{"formula": "Y25Sb5Se18Cl2", "sg": "C2, no. 5", "case": "pair in the close arrangement", "xc": "LDA", "electronic DOS in a window of about ±0.4 eV centered on the Fermi energy [states/eV per atom]": 0.506}
{"formula": "Zr4AuAs", "sg": "P4/mcc, no. 124", "xc": "LDA", "electronic DOS in a window of about ±0.4 eV centered on the Fermi energy [states/eV per atom]": 0.835}